* GeZr2NbO8 in P-4m2, in the HfZr2NbO8 lattice: PBEsol mean distance to the nearest neighbour 2.014 Å, mean distance from the Ge site to its 4 nearest neighbours 2.000 Å